Formula  Symmetry  System  Theory  Remark  Result
Ca2RuPt3Si4  P-4m2, no. 115  V_{Pt}× (4-fold site), 40-atom cell  r2SCAN meta-GGA  -  density of states within about 0.4 eV of the Fermi energy 0.406 states/eV per atom
AgCoCl3  Cmc21, no. 36  -  rVV10  not the ground state  volume per atom 24 Å³/atom